MnTi3O8(001) surface in #10, on: cation / r2SCAN+U (remark: with the H2O split) / adsorption energy of H2O on a metal or metalloid ion: -0.96 eV / adsorption energy of H2O on a metal or metalloid ion less that of NH3: 0.29 eV